Within HLE17, Ba₂CaMoO₆ (#12) is found to have a calculated Eg (direct) of 2.420 eV.